Calculations on a neutral vacant indium site (site 3 of 3) in trigonal In3Ga2AlAs6 (P3m1, No. 156) (supercell size: 36 atoms, reference: pure elements) with PBE (remark: doubtful: it includes the strain energy of another functional's geometry) yield an E_f of 2.14 eV. With PBE, we obtain for a neutral silver-on-copper antisite defect in cubic AgCuNiAl (F-43m, No. 216) (supercell size: 32 atoms, reference: pure elements) an E_f of 0.43 eV. With LDA, we obtain for a neutral vacant chlorine site in trigonal Na3ClI2 (P-3m1, No. 164) (supercell size: 24 atoms, reference: pure elements) (remark: doubtful: it includes the strain energy of another functional's geometry) an E_f of 4.93 eV. With MS2, we obtain for a neutral H interstitial in SnGe4Se2Te3 (Cm) (30-atom cell, from the pure elements) (remark: doubtful: it includes the strain energy of another functional's geometry) an E_f of 1.34 eV. With PBE+D3(BJ), we obtain for neutral interstitial hydrogen in tetragonal MoAs2 (I4/mmm, No. 139) (As-rich environment, 27 atoms per supercell) an E_f of 2.43 eV. With r2SCAN, we obtain for a neutral vacant oxygen site (next to 1 Ge) in tetragonal Ba3GeO5 (I4/mcm, No. 140) (supercell size: 36 atoms, reference: pure elements) (remark: doubtful: it includes the strain energy of another functional's geometry) an E_f of 4.11 eV. With PBE, we obtain for a neutral vacant antimony site in cubic Al4SbAs3 (P-43m, No. 215) (supercell size: 32 atoms, reference: pure elements) an E_f of 3.41 eV. Calculations on a neutral vacant sulfur site in hexagonal NbSSe (P-6m2, No. 187) (supercell size: 24 atoms, reference: pure elements) with rev-vdW-DF2 (remark: doubtful: it includes the strain energy of another functional's geometry) yield an E_f of 2.90 eV.